First-principles data

R-3m Bi(0001) on Fm-3m PbSe(111) / r2SCAN+rVV10 with HSE06 band edges (remark: this method failed a lab check: a barrier's change between two metals on one substrate) / Ec − EF at the interface: -0.07 eV
Ni(001) on LiTaO3(11−20) (lithium niobate structure) / r2SCAN+rVV10 with HSE06 band edges / Ec − EF at the interface: 1.63 eV
Bi(0001) contact to BiOBr monolayer / r2SCAN+rVV10 with HSE06 band edges (remark: this method failed a lab check: a barrier's change between two contacts, against spectra) / Ec − EF at the interface: -0.412 eV
Fe2As on a ZnO(000-1) substrate / r2SCAN with HSE06 band edges (remark: this method failed its lab check) / Ec − EF at the interface: 0.23 eV
Ti on an InGaAs2(110) substrate / r2SCAN with HSE06 band edges (remark: this method failed a lab check: a barrier's change between two contacts on one III–V crystal; this method failed a lab check: a barrier's change between two nitrides or other such compounds on Si or Ge) / Ec − EF at the interface: -0.23 eV / EF − Ev at the interface: 0.75 eV
La4Rh3 on AlGaSb2(110) / r2SCAN with HSE06 band edges (remark: this method failed its lab check) / Ec − EF at the interface: 0.32 eV / EF − Ev at the interface: 0.53 eV
film of hexagonal Sr(10-11) on orthorhombic FeSe2(101) / r2SCAN+rVV10 with HSE06 band edges (remark: this method failed a lab check: a barrier's change between two metals on one substrate) / Ec − EF at the interface: 0.80 eV / EF − Ev at the interface: 0.75 eV
Hf5Si3 on an InGaAs2(001) substrate / r2SCAN with HSE06 band edges (remark: this method failed its lab check) / Ec − EF at the interface: 0.08 eV / EF − Ev at the interface: 0.44 eV
Ccce AuSn4(010) on Pnnm FeSe2(010) / r2SCAN+rVV10 with HSE06 band edges (remark: this method failed a lab check: a barrier's change between two metals on one substrate) / Ec − EF at the interface: 1.04 eV / EF − Ev at the interface: 0.51 eV
film of tetragonal TaP(001) on tetragonal BaHfN2(001) / r2SCAN+rVV10 with HSE06 band edges (remark: this method failed a lab check: a barrier's change between two metals on one substrate) / Ec − EF at the interface: 1.78 eV / EF − Ev at the interface: 0.36 eV
monolayer Bi2Se3 on Nb(110) / r2SCAN+rVV10 with HSE06 band edges (remark: the sheet didn't stay whole; this method failed a lab check: a barrier's change between two contacts, against spectra) / Ec − EF at the interface: -0.74 eV
film of hexagonal WN(10-12) on perovskite KMgH3(100) / r2SCAN+rVV10 with HSE06 band edges (remark: this method failed a lab check: a barrier's change between two metals on one substrate) / Ec − EF at the interface: 1.28 eV / EF − Ev at the interface: 2.34 eV
film of fcc Cu(111) on orthorhombic SnS(100) / r2SCAN+rVV10 with HSE06 band edges (remark: this method failed a lab check: a barrier's change between two metals on one substrate) / Ec − EF at the interface: 0.31 eV
film of monoclinic Nb2Se(001) on sillenite Bi12SiO20(110) / r2SCAN+rVV10 with HSE06 band edges (remark: this method failed a lab check: a barrier's change between two metals on one substrate) / Ec − EF at the interface: -0.04 eV
Ta(110) contact to Bi2Se3 monolayer / r2SCAN+rVV10 with HSE06 band edges (remark: the sheet didn't stay whole; this method failed a lab check: a barrier's change between two contacts, against spectra) / Ec − EF at the interface: -0.515 eV
SrSi on ZnSe(110) / r2SCAN with HSE06 band edges (remark: this method failed its lab check) / Ec − EF at the interface: 0.07 eV / EF − Ev at the interface: 2.22 eV
film of hexagonal Hf(10-11) on trigonal GeO2(10-10) / r2SCAN+rVV10 with HSE06 band edges (remark: this method failed a lab check: a barrier's change between two metals on one substrate) / Ec − EF at the interface: 0.61 eV / EF − Ev at the interface: 4.82 eV
film of orthorhombic W2C(010) on brownmillerite-type Ca2Al2O5(010) / r2SCAN+rVV10 with HSE06 band edges (remark: this method failed a lab check: a barrier's change between two metals on one substrate) / Ec − EF at the interface: 1.24 eV / EF − Ev at the interface: 4.05 eV
Lu on an InGaAs2(110) substrate / r2SCAN with HSE06 band edges (remark: this method failed a lab check: a barrier's change between two contacts on one III–V crystal; this method failed a lab check: a barrier's change between two nitrides or other such compounds on Si or Ge) / Ec − EF at the interface: -0.14 eV / EF − Ev at the interface: 0.66 eV
amorphous Ti0.9La0.1O1.95 on GaN / r2SCAN with hybrid band edges (remark: a learned potential made the glass; this method failed a lab check: barrier for electrons) / CBO (Ti0.9La0.1O1.95 relative to GaN): 0.819 eV
Pm-3m NiAl(110) on P4/nmm BiOF(001) / r2SCAN+rVV10 with HSE06 band edges (remark: this method failed a lab check: a barrier's change between two metals on one substrate) / Ec − EF at the interface: 0.16 eV
I4/mcm CuAl2(110) on I4mm Pb2ZrTiO6(110) [perovskite (100)] / r2SCAN+rVV10 with HSE06 band edges (remark: this method failed a lab check: a barrier's change between two metals on one substrate) / Ec − EF at the interface: 0.26 eV / EF − Ev at the interface: 2.85 eV
Fm-3m TbTe(100) on I4/mmm K2MgH4(001) / r2SCAN+rVV10 with HSE06 band edges (remark: this method failed a lab check: a barrier's change between two metals on one substrate; 4f levels left out) / Ec − EF at the interface: 0.74 eV
Sc0.9Ba0.1O1.45/4H-SiC interface / r2SCAN with hybrid band edges (remark: a learned potential made the glass; this method failed a lab check: barrier for electrons) / CBO (Sc0.9Ba0.1O1.45 relative to 4H-SiC): 1.006 eV
amorphous Nb0.6Zr0.4O2.3 on 4H-SiC / r2SCAN with hybrid band edges (remark: a learned potential made the glass; this method failed a lab check: barrier for electrons) / CBO (Nb0.6Zr0.4O2.3 relative to 4H-SiC): -0.174 eV
Im-3m Mo(110) on Fd-3m Bi2Sn2O7(110) / r2SCAN+rVV10 with HSE06 band edges (remark: this method failed a lab check: a barrier's change between two metals on one substrate) / Ec − EF at the interface: 0.30 eV
Fm-3m Cu(110) on R-3m Ge4As2Te7(0001) / r2SCAN+rVV10 with HSE06 band edges (remark: this method failed a lab check: a barrier's change between two metals on one substrate) / Ec − EF at the interface: -0.06 eV / EF − Ev at the interface: 0.18 eV
Al(111) contact to BiOI monolayer / r2SCAN+rVV10 with HSE06 band edges (remark: this method failed a lab check: a barrier's change between two contacts, against spectra) / Ec − EF at the interface: -0.467 eV
W2B on a β-Ga2O3(100) substrate / r2SCAN with HSE06 band edges (remark: this method failed its lab check) / Ec − EF at the interface: 0.58 eV
Al(111) in contact with LiAlO2(100) / r2SCAN+rVV10 with HSE06 band edges / Ec − EF at the interface: 2.28 eV
Au(111) in contact with LiAlO2(100) / r2SCAN+rVV10 with HSE06 band edges / Ec − EF at the interface: 3.57 eV